{"compound": "C-doped monoclinic Hf0.5Zr0.5O2 (P21/c) with C on 3.12% of anion sites and charge-compensating vacancies on 3.12% of O sites", "system": "zero stress, one Hf16Zr16C2O60 special quasirandom structure (SQS)", "method": "DFT-PBEsol", "one third of the trace of the static dielectric tensor at fixed strain": 19.4, "minimum principal value of the static relative permittivity tensor at fixed strain": 16.9, "middle eigenvalue of the static dielectric tensor at fixed strain": 20.3, "greatest principal value of the static relative permittivity tensor at zero strain change": 21.1}
{"compound": "monoclinic (P21/c) HfO2 with Sr on 6.25% of the cation sites and Nb on 12.5% of the cation sites", "system": "stress-free, one quasi-random Hf26Nb4Sr2O64 cell", "method": "DFT-r2SCAN", "one third of the trace of the static dielectric tensor at fixed strain": 19.9, "minimum principal value of the static relative permittivity tensor at fixed strain": 15.8, "middle eigenvalue of the static dielectric tensor at fixed strain": 21.3, "greatest principal value of the static relative permittivity tensor at zero strain change": 22.7}
{"compound": "cation-codoped polar orthorhombic HfO2 containing Sc (12.5% of cation sites) and Mo (6.25% of cation sites)", "system": "zero stress, one Hf26Sc4Mo2O64 special quasirandom structure (SQS)", "method": "r²SCAN+rVV10", "one third of the trace of the static dielectric tensor at fixed strain": 22.7, "long-axis (a) static dielectric constant, strain-clamped": 19.2, "ε_22(0), electronic plus ionic, at fixed strain": 24.8, "clamped static relative permittivity along the polar axis c": 24.1}
{"compound": "vacancy-compensated HfO2:La (space group P42/nmc, 6.25 at.% La on a cation basis, 1.56% of O sites empty, dopants successively filling neighboring cation planes ⊥ b of the polar phase)", "system": "relaxed lattice, Hf30La2O63 simulation cell", "method": "r²SCAN+rVV10", "remark": "this method missed its lab check; the tetragonal cell is distorted, and is tetragonal only on average", "one third of the trace of the static dielectric tensor at fixed strain": 30.6, "minimum principal value of the static relative permittivity tensor at fixed strain": 23.2, "middle eigenvalue of the static dielectric tensor at fixed strain": 27.0, "greatest principal value of the static relative permittivity tensor at zero strain change": 41.7}
{"compound": "Ca-doped m-Hf0.5Zr0.5O2 (space group P21/c), 3.12 cat.% Ca, with 1.56% compensating and 1.56% uncompensated vacancies on the O sites", "system": "zero stress, one Zr16Hf15CaO62 special quasirandom structure (SQS)", "method": "DFT-PBEsol", "remark": "not checked against measurements", "one third of the trace of the static dielectric tensor at fixed strain": 19.4, "mean high-frequency relative permittivity": 5.28, "minimum principal value of the static relative permittivity tensor at fixed strain": 16.2, "middle eigenvalue of the static dielectric tensor at fixed strain": 20.2, "greatest principal value of the static relative permittivity tensor at zero strain change": 21.8}
{"compound": "cation-codoped polar orthorhombic HfO2 containing Ca (3.12% of cation sites) and W (3.12% of cation sites)", "system": "zero stress, one Hf30CaWO64 special quasirandom structure (SQS)", "method": "DFT-HSE06", "one third of the trace of the static dielectric tensor at fixed strain": 21.8, "long-axis (a) static dielectric constant, strain-clamped": 19.0, "ε_22(0), electronic plus ionic, at fixed strain": 23.5, "clamped static relative permittivity along the polar axis c": 22.9}
{"compound": "perovskite SrZrO3 with 1 In and 1 Ta both substituting for Zr per 8 formula units", "system": "most stable ordering found, relaxed to zero stress, space group P-1, pc axes ordered a ≤ b ≤ c, single domain at 0 K, clamped lattice", "method": "r²SCAN+rVV10 with PBEsol's Born charges and ε∞", "remark": "this method missed its lab check", "mean static relative permittivity": 34.6, "static relative permittivity along the a axis": 36.8, "b-axis static k value": 35.7, "c-axis static dielectric constant": 31.2}
{"compound": "perovskite SrTiO3/SrZrO3 (001) superlattice", "system": "1 then 3 cation planes, unstressed, s.g. Pc, a ≤ b in pseudocubic axes, monodomain, 0 K, at constant strain", "method": "DFT-PBEsol", "remark": "not checked against measurements; the cell is polar, so this may be a frozen ferroelectric's response; its force constants are noisier than usual; omits the quantum motion that keeps real SrTiO3 non-polar", "mean static relative permittivity": 43.3, "static ε_r normal to the layers": 51.2, "static relative permittivity along the a axis": 39.3, "b-axis static k value": 39.3, "c-axis static dielectric constant": 51.2}
{"compound": "tetragonal (P42/nmc) Hf0.5Zr0.5O2 with Ca on 3.12% of the cation sites and W on 3.12% of the cation sites", "system": "stress-free, one quasi-random Hf15Zr15CaWO64 cell", "method": "DFT (LDA)", "remark": "the same calculation in r2SCAN+rVV10 missed its lab check; linear only in small fields", "one third of the trace of the static dielectric tensor at fixed strain": 46.4, "minimum principal value of the static relative permittivity tensor at fixed strain": 21.8, "middle eigenvalue of the static dielectric tensor at fixed strain": 51.8, "greatest principal value of the static relative permittivity tensor at zero strain change": 65.5}
{"compound": "perovskite-phase SrTiO3 with Na occupying 1 of the Sr sites and Ta occupying 1 of the Ti sites in 8 formula units", "system": "single SQS realization, stress-free, space group Cm, pseudocubic a ≤ b ≤ c, single-domain, 0 K, fixed-strain (clamped) response", "method": "DFT (LDA)", "remark": "the same calculation in r2SCAN+rVV10 missed its lab check; a very soft mode makes the permittivity uncertain along one axis; the cell is polar, so this may be a frozen ferroelectric's response; its symmetry isn't settled; omits the quantum motion that keeps real SrTiO3 non-polar", "mean static relative permittivity": 201, "static relative permittivity along the a axis": 236, "b-axis static k value": 183, "c-axis static dielectric constant": 183}
{"compound": "phosphorus-doped, titanium-deficient rutile TiO2 (4 P_Ti and 1 Ti vacancy per 16-formula-unit supercell)", "system": "stress-free P1 phase, most stable arrangement tested, ideal rutile frame with a ≤ b, single-domain state at fixed strain and 0 K", "method": "r²SCAN+rVV10 with PBEsol's Born charges and ε∞", "remark": "this method missed its lab check; the rutile cell can't hold a distortion that may lower it; the cell is polar, so this may be a frozen ferroelectric's response; undoped rutile TiO2 comes out much too soft", "mean static relative permittivity": 35.0, "static relative permittivity along the a axis": 32.0, "b-axis static k value": 35.0, "c-axis static dielectric constant": 37.9}
{"compound": "P21/c monoclinic phase of Hf0.5Zr0.5O2 with Sc dopants on 6.25% of cation sites and P co-dopants on 6.25%", "system": "zero stress, one Hf14Zr14Sc2P2O64 special quasirandom structure (SQS)", "method": "DFT-PBEsol", "one third of the trace of the static dielectric tensor at fixed strain": 19.4, "minimum principal value of the static relative permittivity tensor at fixed strain": 16.7, "middle eigenvalue of the static dielectric tensor at fixed strain": 19.3, "greatest principal value of the static relative permittivity tensor at zero strain change": 22.2}